Computed values

Co2Pt2CuNi [Pmn2_1], 2 + 2 superlattice by LDA (VWN) → spin polarisation near the Fermi level -55.21 %, largest spin moment on one atom 1.803 μB